DFT results

| Formula | Symmetry | Method | Result |
|---|---|---|---|
| PbBi₄Mg₂Ti₃O₁₅ | P1 | DFT-HSE06 | computed smallest valence-to-conduction band separation at the same k-point 3.95 eV; computed band-gap energy (incl. SOC) 3.19 eV; crystal density 7.13 g/cc; decomposition energy ΔE_d (compound minus competing phases) 18 meV atom⁻¹ |
| RbLi₂I₂Br | Imm2 | DFT-HSE06 | computed smallest valence-to-conduction band separation at the same k-point 5.19 eV |
| SnGe3Se4 | R3m | DFT-HSE06 | computed smallest valence-to-conduction band separation at the same k-point 0.55 eV |
| strontium copper sulfide SrCu₂S₂ | P3̄m1 | DFT-HSE06 | computed smallest valence-to-conduction band separation at the same k-point 2.17 eV; crystal density 4.90 g/cc; decomposition energy ΔE_d (compound minus competing phases) 13 meV atom⁻¹ |
| Si₂CS₂ | I4̄m2 | DFT-HSE06 | computed smallest valence-to-conduction band separation at the same k-point 2.03 eV; crystal density 2.36 g/cc; decomposition energy ΔE_d (compound minus competing phases) 128 meV atom⁻¹ |
| sodium indium chloride NaInCl₂ | R3̄m | r²SCAN+rVV10 | computed smallest valence-to-conduction band separation at the same k-point 3.12 eV |
| AgThNb₂O₃N₃ | R3 | DFT-HSE06 | computed smallest valence-to-conduction band separation at the same k-point 2.38 eV; computed band-gap energy (incl. SOC) 2.22 eV; crystal density 7.89 g/cc; decomposition energy ΔE_d (compound minus competing phases) 369 meV atom⁻¹ |
| Cs₂CdSiSe₄ | C2/c | DFT-HSE06 | computed smallest valence-to-conduction band separation at the same k-point 2.59 eV |